Simulation summary

- C49 TiSi2: DFT (r2SCAN) crystal density 4.07 g/cm^3, energy relative to competing phases -16 meV atom⁻¹, E_coh 5.22 eV/atom, DOS at E_F 0.24 per eV per atom [measured: density = 3.9 g/cm³ (C49)]
- ilmenite-type ZnTiO3 (R-3): r2SCAN+rVV10 crystal density 5.24 g/cm^3, energy relative to competing phases -4 meV atom⁻¹, E_coh 5.74 eV/atom [measured: density = 5.12 g/cm³ (298 K)]